Calculated properties

hybrid DFT (HSE06) run on oxygen vacancy with 2 incorporated hydrogen atoms near the interface of amorphous HfO2 on amorphous In3GaZn2O8, distance from interface 2 into the amorphous HfO2: 0.0 Å (remark: one site in one model; includes a wider rearrangement of the stack; a lower structure may be missing; the passivant doesn't stay bonded at the defect; a nearby site is lower; a lower state of another sort isn't counted; not checked against measurements) finished: passivation reaction energy referenced to H2 molecules, with the Fermi level at mid-gap of amorphous In3GaZn2O8 (negative = exothermic) = -2.95 eV